{"formula": "zinc blende ZnO with Na on 16.7% of the cation sites and Y on 16.7% of the cation sites", "case": "stress-free, one quasi-random Zn32Na8Y8O48 cell", "xc": "r2SCAN+rVV10", "remark": "not checked against measurements", "energy relative to the wurtzite phase [meV per formula unit]": 34.5}
{"formula": "reaction Ru(CH2CHCHCH2)(PhEt)* → Ru(cyclo[C(CHCH3)CHCHCHCHCH])(CH2CHCHCH2)* + H* on Ru(10-11)", "case": "PhEt: ethylbenzene", "xc": "harmonic transition-state theory on r2SCAN+rVV10//rev-vdW-DF2", "remark": "the same calculation in rev-vdW-DF2 missed its lab check on barriers; a bond is so stretched that an adsorbate may be little more than its pieces", "log10 of the backward rate constant in s⁻¹ (300 °C, per site at unit coverages)": 1.9}
{"formula": "the aqueous cleavage of the In-O bond of In(OH)2(H2O)-OIn(OH)2(H2O) (a cluster model of In2O3) by H2O2 (keeping its O-O bond)", "case": "3 further explicit waters, etchant at 1 mol/L, a path on which the metal first binds the new group", "xc": "ωB97M-V/C-PCM//B3LYP-D4", "remark": "this method missed its lab check; includes the metal's uptake of water; the metal may hold too few waters; forms with a further bridge, which can be much lower, were left out", "Gibbs energy of the reactant complex relative to the separated reactants (25 °C) [kJ/mol]": -71.6, "Gibbs energy of the first transition state relative to the separated reactants (In-O forms and H transfer, 25 °C) [kJ/mol]": -52.9, "Gibbs energy of the intermediate relative to the separated reactants (with the bond whole and a new group other than water on the metal, 25 °C) [kJ/mol]": -73.8, "Gibbs energy of the second transition state relative to the separated reactants (In-O breaks, 25 °C) [kJ/mol]": -33.1, "Gibbs energy of the product complex relative to the separated reactants (25 °C) [kJ/mol]": -48.5}
{"formula": "gas-phase formation of Al(CH3)2(PH2) and HCl from Al(CH3)2Cl and PH3 by protonolysis", "xc": "transition-state theory with Eckart tunneling on ωB97M-V//ωB97X-D3(BJ)", "remark": "this method missed its lab check on rates", "log10 of the rate constant in cm³ molecule⁻¹ s⁻¹ (100 °C, high-pressure limit)": -29.8, "log10 of the rate constant in cm³ molecule⁻¹ s⁻¹ (200 °C, high-pressure limit)": -26.3, "log10 of the rate constant in cm³ molecule⁻¹ s⁻¹ (300 °C, high-pressure limit)": -24.0, "log10 of the rate constant in cm³ molecule⁻¹ s⁻¹ (400 °C, high-pressure limit)": -22.3}
{"formula": "amorphous oxide with a metal composition of In:Ga:Zn = 1:2:1", "case": "O atom (neighbours Ga at 1.84 Å (which has 4 O), Zn at 1.93 Å (4 O), Zn at 1.96 Å (4 O)), non-defective cell, melt-quench realization 8, spectrum broadened by 1 eV, photon energies calibrated using the experimental ZnO peak", "xc": "r2SCAN with a full core hole", "remark": "not checked against measurements; a learned potential made the glass", "peak cross-section of the O K-edge absorption (1st of 3 peaks) [Mb]": 1.17, "peak cross-section of the O K-edge absorption (2nd of 3 peaks) [Mb]": 0.89, "peak cross-section of the O K-edge absorption (3rd of 3 peaks) [Mb]": 0.45}
{"formula": "initially bare rutile GeO2(110), after replacing 0.9 O per nm² by S", "case": "1.07 nm² cell", "xc": "r2SCAN+rVV10", "remark": "sensitive to the slab's thickness", "mean Bader charge before the modification (surface Ge bonded to 1 S of the added atoms) [e]": 2.56, "mean Bader charge after the modification (surface Ge bonded to 1 S of the added atoms) [e]": 2.34, "mean length of the intact back bonds to O before the modification (surface Ge bonded to 1 S of the added atoms) [Å]": 1.935, "mean length of the intact back bonds to O after the modification (surface Ge bonded to 1 S of the added atoms) [Å]": 1.937}
{"formula": "reactant complex of the gas-phase abstraction Rh(Me-amd)(CO)2 + CH3 → Rh(CH3NC(CH2)NCH3)(CO)2 + CH4", "case": "doublet; Me-amd: N,N'-dimethylacetamidinate", "xc": "ωB97M-V//ωB97X-D3(BJ)", "remark": "not checked against measurements", "enthalpy at 298 K relative to the separated reactants [kJ/mol]": -6.2}
{"formula": "amorphous In-Zn mixed oxide with a molar In-to-Zn ratio of 1:2", "case": "O atom (bonded to 4 Zn at 1.95 to 2.06 Å), no defects, quench #5", "xc": "HSE06 on r2SCAN geometries", "remark": "such values missed their lab check; a learned potential made the glass", "quadrupole coupling C_Q of ¹⁷O [MHz]": -2.12}
{"formula": "α-quartz SiO2", "case": "Sn(Si)-Sn(Si) pair, charge -1, spin 1/2, about C1 symmetry, nucleus: O with 1 Si at 1.59 Å and 1 Sn at 1.95 Å, 3.57 Å from the atom with the most spin", "xc": "HSE06", "remark": "a lower, rearranged state exists", "isotropic ¹⁷O hyperfine coupling a [MHz]": -85.2, "axial ¹⁷O hyperfine coupling b (A∥ = a + 2b) [MHz]": -6.13, "quadrupole coupling eQVzz/h of ¹⁷O [MHz]": -5.22, "field-gradient asymmetry η": 0.39, "net spin on the atom (in its Voronoi cell) [electrons]": 0.059, "net s spin on the atom (in its PAW sphere) [electrons]": 0.010}
{"formula": "excess oxygen atom in a-Cu50Ta50", "case": "averaged over cells", "xc": "r²SCAN", "remark": "not checked against measurements; the glass itself settled at a site, which makes this unsure; a most stable site has a host atom moved to another place, and a lower one may have been missed; a learned potential made the glass", "zero-point correction to the solution energy at the most stable site (from triplet O2 gas) [eV]": 0.03, "zero-point correction to the activation energy of diffusion [eV]": -0.02}
{"formula": "sinoite (Si2N2O)", "case": "C(N)-C(N) pair, charge 0, spin 1, about C1 symmetry, nucleus: Si with 1 O at 1.63 Å, 2 N at 1.72 to 1.73 Å and 1 C at 1.80 Å, 3.55 Å from the atom with the most spin", "xc": "PBEsol on HSE06 geometries", "remark": "the isotropic part lacks core polarization", "isotropic ²⁹Si hyperfine coupling a [MHz]": 16.4, "axial ²⁹Si hyperfine coupling b (A∥ = a + 2b) [MHz]": -0.66}
{"formula": "EtSH adsorbed on AlN(10-10), with one NH2 on each top Al and one H on each top N", "case": "coverage 1.08 per nm², intact", "xc": "rev-vdW-DF2//r2SCAN+rVV10", "remark": "not checked against measurements", "adsorption energy (negative if bound) [eV]": -0.41}